First-principles data

monoclinic CsSbSe2 (space group C2/c) was studied in r²SCAN, where its computed E_gap equals 1.9 eV.